Simulation summary

According to transition-state theory on RPBE with r²SCAN+rVV10's prefactor, a single Mo adatom on Ir-substituted Cu(100) (Ir in 1/4 of the top layer) (remark: not checked against measurements; the adatom is metastable, as it's lower once it enters or rearranges the surface; functionals disagree on its spin; the added element's arrangement is assumed; the prefactor is assumed, and may be tenfold off) has a Γex per path for adatom exchange with a surface atom at 25 °C of 6.2e+08 s⁻¹, a Γex per path for adatom exchange with a surface atom at 100 °C of 4.5e+09 s⁻¹, a Γex per path for adatom exchange with a surface atom at 250 °C of 4.3e+10 s⁻¹ and a Γex per path for adatom exchange with a surface atom at 400 °C of 1.5e+11 s⁻¹.